Calculated properties

HSE06 hybrid DFT predicts that the point defect Ge_Mn (site 2 of 2) in Li2Mn3NbO8 [No. 12] (sublattice concentration 1/6) (remark: doubtful) has a computed largest gap near EF of 0.762 eV. PBE0@PBE predicts that zincblende gallium(III) phosphide [No. 216] has a computed largest gap near EF of 2.977 eV and a computed ε(lowest unoccupied) − ε(highest occupied) of 2.977 eV. In the lab, GaP (F-43m) shows a band gap of 2.24 eV (p-type).